With full matrix elements in PBEsol, on HSE06's bands, we obtain for ottemannite Sn2S3 a hole mobility calculated with full matrix elements of 23 cm² V⁻¹ s⁻¹.
Calculations on RhSbS (P213) with full matrix elements in PBEsol, on HSE06's bands (remark: not converged) yield a hole mobility calculated with full matrix elements of 300 cm² V⁻¹ s⁻¹.
With full matrix elements in PBEsol, on HSE06's bands, we obtain for Mg2CaSb2 (P-3m1) a hole mobility calculated with full matrix elements of 210 cm² V⁻¹ s⁻¹.
With full matrix elements in PBEsol, on HSE06's bands, we obtain for Ag2SiTe2Se (Cmc21) a hole mobility calculated with full matrix elements of 75 cm² V⁻¹ s⁻¹.
With full matrix elements in PBEsol, on HSE06's bands, we obtain for Mg3SbN (Pm-3m) (carriers: holes) a hole mobility calculated with full matrix elements of 260 cm² V⁻¹ s⁻¹.
With full matrix elements in PBEsol, on HSE06's bands, we obtain for AlSe (P6_3/mmc) a hole mobility calculated with full matrix elements of 56 cm² V⁻¹ s⁻¹.
Calculations on Au3Cs3As2 (R-3m) with full matrix elements in PBEsol, on HSE06's bands yield a hole mobility calculated with full matrix elements of 6 cm² V⁻¹ s⁻¹.
With full matrix elements in PBEsol, on HSE06's bands, we obtain for AlSb (F-43m) a hole mobility calculated with full matrix elements of 540 cm² V⁻¹ s⁻¹.
Calculations on defect chalcopyrite CdAl2Te4 (I-4) with full matrix elements in PBEsol, on HSE06's bands yield a hole mobility calculated with full matrix elements of 86 cm² V⁻¹ s⁻¹.